MACE-MPA-0 (machine-learned potential) predicts that NaMgCuSe2 (space group #13) has a Hill shear modulus of 7.39 GPa, a VRH Young's modulus of 19.53 GPa, a Poisson's ratio (Voigt–Reuss–Hill average) of 0.321, a longitudinal wave velocity of the polycrystalline aggregate of 2.786 km/s, a transverse sound velocity v_t of the polycrystalline aggregate of 1.432 km/s and a θ_D^el of 163.8 K.
MACE-MPA-0 (machine-learned potential) gives V2Cu5Pd (space group #21) (remark: not the ground state) a Hill shear modulus of 54.36 GPa, a VRH Young's modulus of 144.0 GPa, a frequency of the highest optical mode at Γ in the computed cell of 224.3 cm^-1, a Poisson's ratio (Voigt–Reuss–Hill average) of 0.325, a longitudinal wave velocity of the polycrystalline aggregate of 5.006 km/s and a transverse sound velocity v_t of the polycrystalline aggregate of 2.551 km/s.
SevenNet-l3i5+D3(BJ) (machine-learned potential) predicts that NbRhPb (space group #216) has a Hill shear modulus of 9.22 GPa, a VRH Young's modulus of 27.07 GPa, a C11 of 178.9 GPa, a C12 of 115.6 GPa, a C44 of 2.66 GPa and a Poisson's ratio (Voigt–Reuss–Hill average) of 0.467.
PET-OMAD-S (machine-learned potential) gives Sr6Te5Se (space group #12) a Hill shear modulus of 21.37 GPa, a VRH Young's modulus of 53.17 GPa, a frequency of the highest optical mode at Γ in the computed cell of 149.8 cm^-1, a Poisson's ratio (Voigt–Reuss–Hill average) of 0.244, a longitudinal wave velocity of the polycrystalline aggregate of 3.579 km/s and a transverse sound velocity v_t of the polycrystalline aggregate of 2.083 km/s.
SevenNet-0 (machine-learned potential) predicts that SrCaLaTaO6 (space group #8) has a Hill shear modulus of 43.84 GPa, a VRH Young's modulus of 117.4 GPa, a Poisson's ratio (Voigt–Reuss–Hill average) of 0.339, a longitudinal wave velocity of the polycrystalline aggregate of 5.471 km/s, a transverse sound velocity v_t of the polycrystalline aggregate of 2.702 km/s and a θ_D^el of 365.9 K.
MACE-MPA-0 (machine-learned potential) gives HfNbCGa (space group #186) a Hill shear modulus of 85.53 GPa, a VRH Young's modulus of 215.4 GPa, a C11 of 269.3 GPa, a C12 of 105.3 GPa, a C13 of 100.8 GPa and a C33 of 202.8 GPa.
PET-MAD-S 1.6+D3(BJ) (machine-learned potential) gives CsRbCaThSe4 (space group P2/m) a Hill shear modulus of 26.07 GPa, a VRH Young's modulus of 63.21 GPa, a frequency of the highest optical mode at Γ in the computed cell of 201.9 cm^-1, an enthalpy of mixing ΔH_mix from the P2/m end members Rb2CaThSe4 and Cs2CaThSe4 of 1.676 meV atom⁻¹, a Poisson's ratio (Voigt–Reuss–Hill average) of 0.212 and a longitudinal wave velocity of the polycrystalline aggregate of 3.747 km/s.
PET-MAD-S 1.6 (machine-learned potential) predicts that Ge2SnN4 (space group R3m) has a Hill shear modulus of 129.0 GPa, a VRH Young's modulus of 321.7 GPa, a C11 of 408.0 GPa, a C12 of 127.6 GPa, a C13 of 93.90 GPa and a C33 of 457.9 GPa.
SevenNet-0 (machine-learned potential) gives YNi2Ge (space group P63/mmc) a Hill shear modulus of 39.38 GPa, a VRH Young's modulus of 102.8 GPa, a C11 of 189.1 GPa, a C12 of 103.6 GPa, a C13 of 60.47 GPa and a C33 of 78.65 GPa.
PBEsol predicts that KSr2NSe (space group #123) has a Hill shear modulus of 26.91 GPa, a VRH Young's modulus of 66.03 GPa, a C11 of 93.81 GPa, a C12 of 26.03 GPa, a C13 of 11.21 GPa and a C33 of 81.15 GPa.
SevenNet-0 (machine-learned potential) gives YZrZn2 (space group #123) a Hill shear modulus of 16.28 GPa, a VRH Young's modulus of 45.66 GPa, a C11 of 98.91 GPa, a C12 of 72.19 GPa, a C13 of 71.76 GPa and a C33 of 80.63 GPa.
PET-OMAD-S (machine-learned potential) predicts that InZnGaAl2 (space group I4mm) has a Hill shear modulus of 18.88 GPa, a VRH Young's modulus of 51.32 GPa, a C11 of 78.09 GPa, a C12 of 54.25 GPa, a C13 of 42.98 GPa and a C33 of 111.1 GPa.